DFT results

orthorhombic SnCdPb₂S₄ (#25) / SevenNet-0 (machine-learned potential) (remark: without LO-TO splitting) / highest-frequency Γ mode without LO–TO splitting: 240 1/cm
monoclinic PbSn₂MgTe₄ (#10) / DFT (PBEsol) (remark: without LO-TO splitting) / highest-frequency Γ mode without LO–TO splitting: 167 1/cm
ScZrP2 (R-3m) / DFT (PBEsol) (remark: without LO-TO splitting) / highest-frequency Γ mode without LO–TO splitting: 354 1/cm
tetragonal TiZr₄ScSi₄ (#83) / PET-OMat-S (machine-learned potential) (remark: without LO-TO splitting) / highest-frequency Γ mode without LO–TO splitting: 401 1/cm
trigonal RuSrTeO₆ (#149) / SevenNet-l3i5 (machine-learned potential) (remark: without LO-TO splitting) / highest-frequency Γ mode without LO–TO splitting: 610 1/cm
orthorhombic Ag₂V (#71) / DFT (PBEsol) (remark: not the ground state; doubtful; without LO-TO splitting) / highest-frequency Γ mode without LO–TO splitting: 204 1/cm
orthorhombic CoZr₄ (#72) / MACE-MPA-0 (machine-learned potential) (remark: without LO-TO splitting) / highest-frequency Γ mode without LO–TO splitting: 201 1/cm
cubic WV₄Ti (#216) / hybrid DFT (HSE06) (remark: without LO-TO splitting) / highest-frequency Γ mode without LO–TO splitting: 354 1/cm
UWN4 (P4/mmm), +1% biaxial strain in the (001) plane / SevenNet-l3i5 (machine-learned potential) (remark: without LO-TO splitting) / highest-frequency Γ mode without LO–TO splitting: 646 1/cm
monoclinic HgCu₂SiSeTe₃ (#8) / MACE-MPA-0 (machine-learned potential) (remark: without LO-TO splitting) / highest-frequency Γ mode without LO–TO splitting: 330 1/cm
orthorhombic AlCoRuTi (#47) / DFT (r2SCAN) (remark: without LO-TO splitting) / highest-frequency Γ mode without LO–TO splitting: 397 1/cm
tetragonal GaFeZr₄ (#124) / PET-OMat-S (machine-learned potential) (remark: without LO-TO splitting) / highest-frequency Γ mode without LO–TO splitting: 247 1/cm
trigonal CrKS₂O₈ (#147) / MACE-MPA-0 (machine-learned potential) (remark: without LO-TO splitting) / highest-frequency Γ mode without LO–TO splitting: 1171 1/cm
CaSiN2 (I-42d) / DFT (PBEsol) (remark: without LO-TO splitting) / highest-frequency Γ mode without LO–TO splitting: 898 1/cm
Al2CuAgO4 (P-6m2) / DFT (PBEsol) (remark: without LO-TO splitting) / highest-frequency Γ mode without LO–TO splitting: 809 1/cm
orthorhombic Co₂MnCrZr₂ (#63) / PET-OMat-S (machine-learned potential) (remark: without LO-TO splitting) / highest-frequency Γ mode without LO–TO splitting: 291 1/cm